Calculated properties

1. Pb3SnS4 [R-3m], neutral Sn interstitial, 32-atom cell: LDA total spin moment m_s of the cell 0.000 μB, maximum local spin moment 0.000 μB
2. monoclinic La3Au4Sn2 [C2/m, #12], (0 1 0) facet, 7.0 Å slab: HSE03 workfunction 3.68 eV